DFT results

With PBEsol, we obtain for ZnAg$_6$Al intermetallic [P-6m2, #187] (on the lattice of MgAg6Al) a phonon-limited resistivity at 300 K of 7 μΩ cm. With r2SCAN, we obtain for NbAuIn$_2$ intermetallic [P4/mmm, #123] a phonon-limited resistivity at 300 K of 13 μΩ cm. Calculations on LaYPtRh intermetallic [Amm2, #38] with r2SCAN yield a phonon-limited resistivity at 300 K of 21 μΩ cm. With PBEsol, we obtain for scandium gallium carbide (Sc$_3$GaC) [P6$_3$/mmc, #194] (on the lattice of Sc3GaO) (remark: doubtful) a phonon-limited resistivity at 300 K of 52 μΩ cm. With r2SCAN, we obtain for Pd$_2$CuIn intermetallic [P4/mmm, #123] a phonon-limited resistivity at 300 K of 8 μΩ cm. With PBEsol, we obtain for magnesium yttrium copper silicide (MgYCu$_2$Si$_2$) [P-3m1, #164] (on the lattice of MgYPt2Si2) a phonon-limited resistivity at 300 K of 24 μΩ cm. Calculations on SrPdCu2 [R-3m] with PBEsol yield a phonon-limited resistivity at 300 K of 9 μΩ cm. When unstrained Cu (fcc, Fm-3m) is measured, the resistivity is 1.68 μΩ cm (273 K). Calculations on copper (Cu) (+1.5% biaxial strain in the (110) plane, other dimensions held) with r2SCAN yield a phonon-limited resistivity at 300 K of 2 μΩ cm. Calculations on MgZnIn intermetallic [F-43m, #216] (on the lattice of MgAuIn) with r2SCAN yield a phonon-limited resistivity at 300 K of 7 μΩ cm. Calculations on SrRu2As2 [I4/mmm] with r2SCAN yield a phonon-limited resistivity at 300 K of 35 μΩ cm. Calculations on strontium yttrium ruthenium silicide (SrYRu$_2$Si$_2$) [P4mm, #99] with PBEsol yield a phonon-limited resistivity at 300 K of 62 μΩ cm. With r2SCAN, we obtain for Sr2CaAl [P4mm] a phonon-limited resistivity at 300 K of 33 μΩ cm. Calculations on TiMo$_7$ intermetallic [Cmmm, #65] with r2SCAN yield a phonon-limited resistivity at 300 K of 6 μΩ cm. With r2SCAN, we obtain for platinum monoboride (PtB) [I4$_1$/amd, #141] (on the lattice of NiB) a phonon-limited resistivity at 300 K of 15 μΩ cm. With r2SCAN, we obtain for Sc4SnO2Se [P-6m2] a phonon-limited resistivity at 300 K of 45 μΩ cm. With PBEsol, we obtain for LaNiRuGe2 [I-4m2] a phonon-limited resistivity at 300 K of 21 μΩ cm. Calculations on L12 Pd$_3$Cu with r2SCAN yield a phonon-limited resistivity at 300 K of 6 μΩ cm. With r2SCAN, we obtain for ScPt$_6$Cu intermetallic [P4/mmm, #123] a phonon-limited resistivity at 300 K of 17 μΩ cm. With r2SCAN, we obtain for TaNbSi$_3$C$_5$ [P3m1, #156] (at 3 GPa) a phonon-limited resistivity at 300 K of 169 μΩ cm. Calculations on hafnium cobalt phosphide (HfCoP) [P-62m, #189] (on the lattice of NbCoP) with PBEsol (remark: doubtful) yield a phonon-limited resistivity at 300 K of 92 μΩ cm. Calculations on MgZrCuAg intermetallic [F-43m, #216] (on the lattice of MgZrAuAg) with r2SCAN yield a phonon-limited resistivity at 300 K of 23 μΩ cm. Calculations on lanthanum gold silicide (LaAuSi) [Pmma, #51] with PBEsol yield a phonon-limited resistivity at 300 K of 39 μΩ cm. With r2SCAN, we obtain for TaPdIn intermetallic [Cmcm, #63] a phonon-limited resistivity at 300 K of 30 μΩ cm. With r2SCAN, we obtain for WRuSi2 [P-6m2] a phonon-limited resistivity at 300 K of 25 μΩ cm. Calculations on Y3IrNi2Al3 [P-62m] with r2SCAN yield a phonon-limited resistivity at 300 K of 54 μΩ cm. Calculations on ZrPd2Mg [P63/mmc] with r2SCAN yield a phonon-limited resistivity at 300 K of 26 μΩ cm. With PBEsol, we obtain for TaVCN [P6$_3$mc, #186] a phonon-limited resistivity at 300 K of 35 μΩ cm. With r2SCAN, we obtain for lutetium disilicide (LuSi$_2$) [I4$_1$/amd, #141] a phonon-limited resistivity at 300 K of 31 μΩ cm. Calculations on BaSrAuGa intermetallic [R3m, #160] with r2SCAN yield a phonon-limited resistivity at 300 K of 72 μΩ cm. With PBEsol, we obtain for IrAl$_5$ intermetallic [I4/mcm, #140] a phonon-limited resistivity at 300 K of 42 μΩ cm. With PBEsol, we obtain for titanium niobium ruthenium nitride (TiNb$_2$RuN$_4$) [P-3m1, #164] a phonon-limited resistivity at 300 K of 93 μΩ cm. Calculations on V$_6$RhPd intermetallic [Pm-3, #200] with r2SCAN yield a phonon-limited resistivity at 300 K of 82 μΩ cm.